Simulation summary

When KS3 [P21/c] is calculated with r2SCAN+rVV10, the shear modulus is 7.5 GPa, the Young's modulus is 19.1 GPa, the Poisson ratio is 0.28, the density is 2.11 g/cm³, the hydrostatic bulk modulus is 14.2 GPa and the universal anisotropy index is 1.3. Experiment gives KS3 (phase not stated) a density of 2.21 g/cm³.